First-principles data

Calculations on a (20-21)-oriented surface of kotulskite (PdTe) [P63/mmc, #194] with r²SCAN yield a work function φ of 4.90 eV.
Calculations on a (041)-oriented surface of Gd2Ni2In intermetallic [Cmmm, #65] with r²SCAN yield a work function φ of 3.44 eV.